DFT results

tetragonal Ta₂AcO₆ [P4/mmm, no. 123] / DFT (r2SCAN) / absolute reflectance anisotropy between polarizations at 633 nm: 9 points